DFT results

We ran RPBE ΔSCF on r²SCAN+rVV10 geometries on a Cl atom (bonded to 3 Ir of the surface) of the adsorbed product of the step HfCl4 → HfCl3* + Cl* on clean Ir(111) (adsorption density 0.98 nm⁻²) (remark: not checked against measurements; the product may have lower forms) and found that its Cl 2p3/2 BE shift (after adding the work function of the surface without adsorbates, reference: Cl attached to Hf in HfCl4 vapor) is -1.85 eV.
When CF3COOH adsorbed on amorphous HfO2 surface with an OH density of 6.7 nm⁻² (surface cell area 1.19 nm²) is calculated with optB88-vdW//r²SCAN+rVV10 (remark: not checked against measurements; one patch of a glass that a learned potential made), the energy change on adsorption of the intact molecule (negative if bound) is -1.17 eV.
We ran r²SCAN+rVV10 on the band of the torsion of SiH bonded to Ge (mixed with the bend of H bonded to Ge and Si; one mode per cell) at the reacting site after the step SiH3* → SiH* + H2(g) (at two bonded surface atoms (Ge-SiH3 and Ge-H)) on otherwise hydrogen-covered germanium (110) face (1.4 nm² surface cell) (remark: not checked against measurements; this method's intensities are noisy on Si and Ge, and weak ones by twofold or more; the product may have lower forms) and found that its IIR per cell (E ⊥ surface) is 0.3 km/mol.
We ran RPBE-D3(0) on r²SCAN+rVV10 geometries on one Cl atom on free-standing graphene with a six-atom hole (one ring) whose 6 rim atoms each carry one H (remark: barely checked against measurements) and found that its binding energy at the most stable site (relative to the free atom, positive if bound) is 1.69 eV and its energy relative to ½ Cl2 (at its deepest site) is -0.39 eV.
When CO2 on the (101) surface of α-cristobalite SiO2 carrying 4.9 Si–CH3 groups per nm² (coverage 0.61 per nm², reacted: C2H3O2 (with CH3 from the surface, on Si)) is calculated with HSE06-D3//r²SCAN+rVV10 (remark: not checked against measurements; other products may be lower), the energy change on reactive adsorption of the gas-phase molecule (negative if exothermic) is -0.88 eV.
When the elementary step SiCH3* → CH3* + Si* on the Ni-terminated (100) surface of δ-Ni2Si (axes b < a < c) is calculated with rev-vdW-DF2 (remark: not checked against measurements; the surface itself rearranges), the ΔE_rxn (species adsorbed separately) is 0.39 eV.
We ran PBEsol on polar orthorhombic (Pca21) Hf0.5Zr0.5O2 with Sr on 3.12% of the cation sites and compensating vacancies on 1.56% of the O sites (one Zr16Hf15SrO63 quasi-random supercell as a single-domain (001) film, equibiaxial strain of +2%, Voigt axes set with 1 on the long axis and 3 on the polarization vector counted from the fluorite structure) (remark: not checked against measurements) and found that its elastic tensor component C44 is 77 GPa, its elastic tensor component C55 is 62 GPa and its elastic tensor component C66 is 93 GPa.
When an O atom (bonded to 1 In, 1 Ga and 1 Zn at 1.83 to 2.13 Å) in amorphous In-Ga-Zn-O (In:Ga:Zn = 2:2:1) (pristine, quenched model 5) is calculated with LAK on r²SCAN geometries (remark: such values missed their lab check; a learned potential made the glass), the ¹⁷O quadrupole coupling C_Q (eQV_zz/h) is 3.68 MHz.